DFT results

MnP-type palladium monosilicide(100), 11.2 Å thick film by DFT-PBE -> specific surface energy 1.50 J m⁻²